With PBEsol (partly with r²SCAN force constants) + T-matrix and Boltzmann transport, we obtain for O on As's site in cubic BAs (space group F-43m) (charge +1, O relaxed off the site, no free-carrier scattering, 1e20 defects/cm³) (remark: the same calculation in r2SCAN missed its lab check on dopants that give free carriers; from a small supercell, whose images affect the defect strongly) a lattice contribution to the thermal conductivity at 200 K of 128 W/mK, a lattice contribution to the thermal conductivity at 400 K of 78.9 W/mK and a lattice contribution to the thermal conductivity at 600 K of 62.7 W/mK.

Calculations on the reaction O-H* + O-AlCl2* → (O)2AlCl* + HCl (later ligand exchange; following O-H* + AlCl3 → O-AlCl2* + HCl; the grafted Al is bonded to one O and two OH of the surface) on hydroxylated α-Al2O3(0001) with 15.3 bridging OH/nm² (slab model with a 1.37 nm² lateral cell) with HSE06-D3(BJ)//r²SCAN+rVV10 (remark: r2SCAN+rVV10 missed its lab check on barriers; the saddle covers only part of the step) yield an activation energy of 0.55 eV, an activation energy of the reverse reaction starting from the adsorbed products of 0.13 eV and an overall reaction barrier, maximum energy rise from any state to a subsequent state, including product desorption of 0.89 eV.

Calculations on the gas-phase reaction FeCpEt(CO)2 → FeCp(CO)2 + Et with ωB97M-V//PBE0-D3(BJ) (remark: unsure, as CCSD(T) disagrees) yield a BDE at 298 K of 166.9 kJ/mol, a ΔGr at 298 K and 1 bar of 106 kJ/mol, a ΔGr at 500 K and 1 bar of 64 kJ/mol and a ΔGr at 700 K and 1 bar of 23 kJ/mol.

With HSE06 on r²SCAN geometries, we obtain for an O atom (bonded to 1 In, 1 Ga and 2 Zn; 3.69 Å from the defect) at interstitial H (charge +1; as a hydroxyl; nearest metals Ga at 2.3 Å, Zn at 2.5 Å, Zn at 2.7 Å, In at 2.8 Å and In at 3.5 Å) in amorphous InGaZnO4 (cooled at 270 K/ps) (remark: such values missed their lab check; a learned potential made the glass; includes a lasting rearrangement of the glass) a ¹⁷O quadrupole coupling constant (C_Q) of 3.05 MHz.

With r²SCAN ΔSCF on r²SCAN+rVV10 geometries, we obtain for a surface Ru atom (bonded to 9 Ru, and to O of the adsorbate; 0.1 Å above the adsorbate-free surface's top heavy atom) beside intact adsorbed acetic acid on bare Ru(0001) (coverage 0.99 per nm²) an EB(Ru 3d5/2) (EF = 0, calibrated to one experimental line) of 279.86 eV, a binding energy offset of the ruthenium 3d5/2 photoemission peak from the substrate's own peak of -0.13 eV, a Ru 3d5/2 initial-state shift vs. the substrate line of -0.08 eV and a final-state contribution to the Ru 3d5/2 core-level shift relative to the substrate peak of -0.05 eV.

Calculations on gaseous Ru(dmp)3 (dmp: 3-dimethylaminopropyl) with PBE0-D3(BJ) yield a minimum Ru-C distance from the central atom to a ligand of 2.057 angstrom, a maximum Ru-C distance between the central atom and its ligands of 2.073 angstrom, a minimum Ru-N distance from the central atom to a ligand of 2.454 angstrom, a maximum Ru-N distance between the central atom and its ligands of 2.486 angstrom, an IAO charge on the central Ru of 0.72 e and a net Bader charge on the Ru center of 0.88 e.

Calculations on the reaction O-H* + MoO2Br2 → O-MoO2Br* + HBr at a full inhibitor layer of (dimethylamino)trimethylsilane (bound by SiMe3(NMe2) + H* → SiC3H9* + C2H7N; 2.8 per nm²), less one molecule per cell, on amorphous SiO2 with 4.1 OH per nm² (1.45 nm² cell, gas at 10 Pa) with transition-state theory on r²SCAN+rVV10 (remark: not checked against measurements; one patch of a glass that a learned potential made; the slab has a lower form; with estimated vibrations) yield a log10(net TOF / s⁻¹) at 250 °C, without competing reactions of -2.6, a log10(net TOF / s⁻¹) at 400 °C, without competing reactions of -2.2 and a log10(net TOF / s⁻¹) at 550 °C, without competing reactions of -1.8.

Calculations on dicobalt hexacarbonyl tert-butylacetylene adsorbed on bare Mo(110) (molecular adsorption, coverage 0.65 nm⁻²) with vdW-DF2 (remark: partly dissociated, with a bond stretched by over 18%) yield a closest bonding distance of adsorbate Co to surface Mo of 2.56 angstrom.

With DFT (LDA), we obtain for rock salt ZnO with Li on 8.33% of the cation sites and Ga on 8.33% of the cation sites (stress-free, one quasi-random Zn40Li4Ga4O48 cell) (remark: the same calculation in r2SCAN+rVV10 missed its lab check) a relative energy with respect to the wurtzite phase of 138.5 meV per formula unit.

Calculations on Cl at the coherent Rh(111)/Ru(0001) interface (0.75 nm² of interface per solute atom, supercell with 1:1 surface cells, rotation angle 0°, in-plane strains in Ru of -0.6% and -0.6%) with DFT-r2SCAN (remark: not checked against measurements; an idealized interface, with no sites tried inside the Ru; the host has moments that may be an artifact; the conductor would break within itself first) yield an E_seg^FS, solute from a bulk substitutional site in Rh to the Rh fracture surface (negative = binding) of -4.99 eV.

With DFT-r2SCAN, we obtain for an extra Mo atom in amorphous TiO2 (charge +6, mean over cells' lowest sites) (remark: a learned potential made the glass) a Bader charge of Mo of 2.83 e and a M_tot of 0 Bohr magnetons.

With r²SCAN+rVV10//rev-vdW-DF2, we obtain for Rh(211) with adsorbed cyclo-CH2CH2CH2CHCH (remark: the same calculation in rev-vdW-DF2 missed its lab check; the slab's lower magnetic state isn't used) an adsorption energy E_ads (negative = bound) of -2.19 eV and an E_f (vs. CH4(g), H2(g)) of 3.24 eV.

With r²SCAN on r²SCAN+rVV10 geometries, we obtain for a surface Hf atom (bonded to 4 O, and to N of the adsorbate; 0.8 Å below the adsorbate-free surface's top heavy atom) beside intact adsorbed pyridine on bare monoclinic-phase HfO2 (001) substrate (coverage = 0.95/nm2) (remark: the surface is metastable, as it has a lower form; a bond of the surface opens) an atoms-in-molecules (AIM) charge on Hf in the ground state of 2.54 e and a Bader charge of Hf with the core hole (hole charge included) of 2.69 e.

Calculations on SiMe3(NMe2) adsorbed on Si(100)-(2×1), with one OH and one H on each dimer, and every OH on the same side of the row (molecular adsorption, coverage 0.85 nm⁻²) with r²SCAN+rVV10 yield a surface distortion energy of 0.21 eV, a molecular deformation energy on adsorption of 0.04 eV, an interaction energy of adsorbate and substrate frozen in their adsorbed geometries of -1.06 eV and a ΔEc,nl on adsorption (nonlocal dispersion term) of -0.35 eV.

With r²SCAN+rVV10, we obtain for tetragonal P42/nmc HfO2 with Ti substituting 6.25% of the cations (polar-phase (111) in-plane lattice, ε∥ = +2%, this phase in its lowest-energy epitaxial orientation, single quasirandom Hf30Ti2O64 supercell) (remark: not checked against measurements; the tetragonal cell is distorted, and is tetragonal only on average) a shortest pseudocubic lattice parameter of 5.059 angstrom, a median of the three pseudocubic lattice parameters of 5.069 angstrom and a pseudocubic long-axis length of 5.195 angstrom.

With rev-vdW-DF2, we obtain for the reaction Pt(acac)2(g) + H2(g) → Pt(s) + 2 CH3C(O)CHCCH2(g) + 2 H2O(g) (acac: acetylacetonate) (remark: this method missed its lab check, putting depositions too far uphill) a ΔE_elec of reaction of 2.29 eV, a Gibbs free energy of reaction at 200 °C and 1 bar partial pressure of each gas of 0.20 eV, a Gibbs free energy of reaction at 300 °C and 1 bar partial pressure of each gas of -0.22 eV and a Gibbs free energy of reaction at 400 °C and 1 bar partial pressure of each gas of -0.63 eV.